Relaxed structures from a DFT study of the aqueous equilibrium [Pt(C2H3O2)(H2O)3]⁺ ⇌ [Pt(C2H3O2)(OH)(H2O)2] + H⁺; ligand, in any protonation state: acetate

They can include metastable forms and fragments. Learned potentials proposed many of the starting structures.

A dissolved species (2 C, 8 H, 5 O and 1 Pt atoms, singlet), relaxed in B3LYP-D4 in a continuum of water:
16
pbc="F F F"
Pt -0.93 -0.858 0.355
O 0.586 -0.076 -0.712
C 1.331 0.923 -0.37
C 2.367 1.324 -1.389
O 1.215 1.555 0.702
H 3.262 1.714 -0.885
H 2.628 0.487 -2.049
H 1.943 2.135 -2.004
O -0.759 0.514 1.935
O -1.13 -2.217 -1.079
O -2.487 -1.781 1.376
H -1.531 1.106 1.972
H 0.02 1.074 1.605
H -0.495 -1.999 -1.779
H -2.711 -2.643 0.979
H -3.308 -1.258 1.343

A dissolved species (2 C, 8 H, 5 O and 1 Pt atoms, singlet), relaxed in B3LYP-D4 in a continuum of water:
16
pbc="F F F"
Pt -0.816 -1.07 -0.404
O 0.621 0.071 0.537
C 0.759 1.343 0.432
C 1.923 1.949 1.171
O 0.006 2.075 -0.261
H 2.771 2.027 0.47
H 1.672 2.963 1.512
H 2.23 1.321 2.018
O 0.05 -2.713 0.499
O -2.146 -2.316 -1.214
O -1.688 0.538 -1.307
H -2.589 0.676 -0.967
H -2.466 -1.921 -2.039
H 1.022 -2.711 0.424
H -0.249 -3.541 0.079
H -1.101 1.308 -0.949

A dissolved species (2 C, 8 H, 5 O and 1 Pt atoms, singlet), relaxed in B3LYP-D4 in a continuum of water:
16
pbc="F F F"
Pt -0.644 -1.152 -0.455
O -0.202 0.63 0.485
C 0.938 1.222 0.482
C 1.033 2.502 1.272
O 1.953 0.786 -0.118
H 0.043 2.874 1.561
H 1.572 3.26 0.687
H 1.623 2.303 2.182
O 1.237 -1.358 -1.219
O -1.207 -2.889 -1.262
O -2.555 -0.963 0.298
H -1.077 -2.816 -2.22
H 1.706 -0.529 -0.82
H -2.951 -0.096 0.094
H 1.673 -2.148 -0.854
H -3.14 -1.628 -0.112

A dissolved species (2 C, 8 H, 5 O and 1 Pt atoms, singlet), relaxed in B3LYP-D4 in a continuum of water:
16
pbc="F F F"
Pt 0.014 -1.385 -0.183
O -0.528 0.521 0.393
C -0.166 1.614 -0.176
C -0.636 2.892 0.47
O 0.561 1.665 -1.201
H -0.911 3.624 -0.301
H -1.478 2.715 1.151
H 0.204 3.313 1.048
O 0.409 -3.287 -0.641
O 1.058 -0.723 -1.808
O -1.093 -2.084 1.408
H -0.789 -1.721 2.26
H 0.981 0.299 -1.694
H 1.35 -3.435 -0.46
H -0.978 -3.051 1.473
H 2 -0.958 -1.738

A dissolved species with 12 outer waters (2 C, 32 H, 17 O and 1 Pt atoms, singlet), relaxed in B3LYP-D4 in a continuum of water:
52
pbc="F F F"
Pt -0.164 0.811 -0.762
O 0.69 2.136 0.565
C 0.433 3.407 0.654
C 1.162 4.125 1.76
O -0.362 4.005 -0.095
H 2.244 3.951 1.67
H 0.949 5.2 1.733
H 0.841 3.709 2.728
O 1.061 -0.582 0.099
O -0.934 -0.589 -1.985
O -1.426 2.187 -1.595
H -2.364 1.963 -1.274
H -1.594 -0.157 -2.551
H 1.677 -1.017 -0.571
H 0.533 -1.339 0.489
H -1.152 3.031 -1.123
O -0.212 -2.733 1.013
H -1.085 -2.632 0.565
H 0.34 -3.345 0.467
O 0.929 -1.464 -3.687
H 0.21 -1.114 -3.083
H 1.117 -0.741 -4.304
O -4.574 -0.857 -1.871
H -3.957 -1.376 -1.303
H -5.462 -1.148 -1.615
O -2.53 -1.901 -0.257
H -1.927 -1.445 -0.908
H -2.69 -1.219 0.436
O 1.559 -4.102 -0.567
H 2.201 -4.653 -0.094
H 2.077 -3.339 -0.91
O -0.639 0.855 2.851
H -0.229 -0.013 3.084
H -0.073 1.232 2.152
O 0.298 -1.653 3.487
H 0.148 -2.122 2.633
H 1.254 -1.704 3.637
O -2.954 0.152 1.61
H -3.611 0.015 2.309
H -2.117 0.424 2.076
O 2.65 -1.759 -1.623
H 2.148 -1.629 -2.469
H 3.399 -1.112 -1.624
O -3.769 1.522 -0.658
H -3.504 1.123 0.205
H -4.124 0.754 -1.164
O 4.49 0.232 -1.414
H 4.138 0.701 -0.616
H 5.401 -0.008 -1.187
O 3.45 1.534 0.779
H 3.575 1.001 1.578
H 2.481 1.684 0.73
